Task: estimate the DFT (PBE) result for stishovite (SiO2) (P42/mnm).
Answer: energy relative to the P6222 phase 187.4 meV atom⁻¹